Simulation summary

According to r2SCAN-D4//ωB97X-D3(BJ), the gas-phase dissociative electron attachment e⁻ + ZrCp(OH)3 → ZrCp(OH)2 + OH⁻ (remark: not checked against measurements) has a thermodynamic threshold energy at 0 K of 3.33 eV.